Within r2SCAN, GdInTeO6 (space group No. 149) is found to have an abs(m_spin) on Gd (SOC) of 6.85 Bohr magnetons and a total spin moment M_spin with spin–orbit coupling (SOC) of 6.97 μB per formula unit.
Ce3ThPu2P6 (space group No. 12) was studied in r2SCAN, where its abs(m_spin) on Ce (SOC) equals 0.83 Bohr magnetons and its abs(m_spin) on Pu (SOC) equals 4.54 Bohr magnetons.
Within r2SCAN, BiAlRhO6 (space group No. 163) is found to have an abs(m_spin) on Rh (SOC) of 0.45 Bohr magnetons and a total spin moment M_spin with spin–orbit coupling (SOC) of 0.99 μB per formula unit.
Within r2SCAN, Ni2Rh4IrPt2 (space group No. 12) is found to have an abs(m_spin) on Ni (SOC) of 0.93 Bohr magnetons, an abs(m_spin) on Rh (SOC) of 0.53 Bohr magnetons, an abs(m_spin) on Ir (SOC) of 0.28 Bohr magnetons, an abs(m_spin) on Pt (SOC) of 0.19 Bohr magnetons and a total spin moment M_spin with spin–orbit coupling (SOC) of 4.40 μB per formula unit.
PaZrI6 (space group No. 162) was studied in r2SCAN+rVV10, where its abs(m_spin) on Pa (SOC) equals 1.17 Bohr magnetons.
CsIrF6 (space group R-3) was studied in r2SCAN, where its abs(m_spin) on Ir (SOC) equals 0.78 Bohr magnetons.
VPd6Hg (space group No. 123) was studied in r2SCAN, where its abs(m_spin) on V (SOC) equals 1.29 Bohr magnetons.
Within r2SCAN, CsPbCuF6 (space group No. 74) is found to have an abs(m_spin) on Cu (SOC) of 1.15 Bohr magnetons.
Within r2SCAN+rVV10, InTcI6 (space group No. 12) is found to have an abs(m_spin) on Tc (SOC) of 1.62 Bohr magnetons.
Within r2SCAN, In2NpO6 (space group No. 136) is found to have an abs(m_spin) on Np (SOC) of 0.96 Bohr magnetons.
Within r2SCAN, Ta7Co6 mu phase is found to have an abs(m_spin) on Co (SOC) of 0.69 Bohr magnetons and a total spin moment M_spin with spin–orbit coupling (SOC) of 1.22 μB per formula unit.
Within r2SCAN, Sr2GaCmO5 (space group No. 69) is found to have a size of the spin moment μS per curium atom with spin-orbit interaction included of 6.17 Bohr magnetons.
ScPaBr6 (space group No. 12) was studied in r2SCAN+rVV10, where its abs(m_spin) on Sc (SOC) equals 0.38 Bohr magnetons and its abs(m_spin) on Pa (SOC) equals 1.19 Bohr magnetons.
Cs2CoI5 (space group No. 107) was studied in r2SCAN+U+rVV10, where its abs(m_spin) on Co (SOC) equals 2.41 Bohr magnetons and its total spin moment M_spin with spin–orbit coupling (SOC) equals 2.07 μB per formula unit.
Within r2SCAN+U, MnSc2SnO6 (space group No. 146) is found to have an abs(m_spin) on Mn (SOC) of 4.18 Bohr magnetons.
Within r2SCAN, MnFeIrGa (space group No. 216) is found to have an abs(m_spin) on Mn (SOC) of 3.60 Bohr magnetons, an abs(m_spin) on Fe (SOC) of 2.97 Bohr magnetons, an abs(m_spin) on Ir (SOC) of 0.49 Bohr magnetons and a total spin moment M_spin with spin–orbit coupling (SOC) of 6.97 μB per formula unit.